{"compound": "Sn3Si (tin silicide)", "space_group": "P-4m2", "system": "-0.8% strain applied along the [110] axis", "method": "r2SCAN meta-GGA", "mean transverse strain ε_trans [%]": 0.258}
{"compound": "anatase (titanium dioxide)", "system": "+2% strain applied along the [001] axis", "method": "GFN1-xTB (tight binding)", "wavenumber of the lowest-lying optical phonon at the Brillouin zone centre (negative if imaginary) [cm-1]": -105.3}
{"compound": "PbGe7", "space_group": "Pmm2", "method": "DFT (PBE)", "density of electronic states g(E) within roughly 0.2 eV on either side of the Fermi level [states/eV per atom]": 0.088, "G_VRH [GPa]": 34.11, "VRH Young's modulus [GPa]": 83.92}
{"compound": "In3AlO6 (indium aluminum oxide)", "space_group": "R3", "system": "-1.6% strain applied along the [0001] axis", "method": "DFT (PBE)", "length of lattice vector a [Å]": 5.404, "c lattice constant [Å]": 14.02, "density ρ [g/cc]": 6.567, "⟨d_NN⟩ [Å]": 2.014, "min. Al–1NN distance [Å]": 1.936, "largest Al–ligand distance in the first coordination shell [Å]": 2.001}
{"compound": "intermetallic Ba3Sn2", "space_group": "P43212", "system": "+1% strain applied along the [001] axis", "method": "r2SCAN meta-GGA", "strain energy [meV per atom]": 0.455, "σ_uniaxial (tensile > 0) [GPa]": 0.433}
{"compound": "MgZnO2 (magnesium zinc oxide)", "space_group": "P3m1", "system": "(0001) biaxial strain, ε = -1%", "method": "PBE+D3", "strain energy [meV per atom]": 1.747, "average in-plane stress (σ_xx + σ_yy)/2 (tensile > 0) [GPa]": -2.032}
{"compound": "TiVO4 (titanium vanadium oxide)", "space_group": "I-4m2", "system": "initial structure: F222", "method": "SCAN", "remark": "doubtful: it includes the strain energy of another functional's geometry", "formation enthalpy [eV/atom]": -2.98}
{"compound": "PrBi2O4Cl", "space_group": "P4/mmm", "method": "DFT (PBEsol)", "formation enthalpy [eV/atom]": -2.03}
{"compound": "tetragonal perovskite lead titanate", "method": "PBE0", "theoretical minimum direct band gap [eV]": 4.615}
{"compound": "MgIr2O4 (magnesium iridium oxide)", "space_group": "Fd-3m", "system": "(001) biaxial strain, ε = +2%", "method": "mBJ", "remark": "doubtful", "CBM effective mass [mₑ]": 0.77}
{"compound": "TaNbP2 (tantalum niobium phosphide)", "space_group": "P4/mmm", "method": "DFT (PBEsol)", "volume per atom [Å^3/atom]": 15.8}
{"compound": "Y2TaNbO8 (yttrium tantalum niobium oxide)", "space_group": "P2", "method": "r2SCAN meta-GGA", "remark": "doubtful", "CBM effective mass [mₑ]": 3.79}